{"formula": "ScNi2Si2", "sg": "I4/mmm", "xc": "r2SCAN", "relative excess of the density of states just below the Fermi level over that just above [%]": 25, "smaller of the densities of states just below and just above the Fermi level [per eV per atom]": 0.50}
{"formula": "beta-Ti3Au", "sg": "Pm-3n", "xc": "r2SCAN", "relative excess of the density of states just below the Fermi level over that just above [%]": 18, "smaller of the densities of states just below and just above the Fermi level [per eV per atom]": 0.72}